Simulation summary

With r²SCAN, we obtain for AuCuSi2 (space group P2/m) a wavelength of the dip in R(λ) of 540 nm and a reflectance at the dip minimum of 44 %.
Calculations on In3PdPt2Y3 (space group P-62m) with r²SCAN yield a wavelength of the dip in R(λ) of 400 nm and a reflectance at the dip minimum of 43 %.
With r²SCAN, we obtain for C2TiY (space group P63/mmc) a wavelength of the dip in R(λ) of 480 nm and a reflectance at the dip minimum of 26 %.
Calculations on As2Ca2NRu2 (space group C2/m) with r²SCAN yield a wavelength of the dip in R(λ) of 450 nm and a reflectance at the dip minimum of 40 %.